Computed values

Ti$_3$W$_2$Ru (P4/mmm, tetragonal); hybrid DFT (HSE06); V/N 15 Å3/atom
VRhGe (F$\bar{4}$3m, cubic); LAK (remark: doubtful); directionally averaged hole effective mass (harmonic mean) 1.120 m₀
CdHg$_6$Te$_7$ (R3m, rhombohedral); DFT-PBEsol; V/N 34 Å3/atom
Hf$_2$SnS$_4$Se$_2$ (P$\bar{3}$m1, trigonal); rVV10; elastic modulus C$_{13}$ 11.44 GPa; elastic modulus C$_{33}$ 38.94 GPa; elastic modulus C$_{44}$ 7.64 GPa; ν$_{VRH}$ 0.258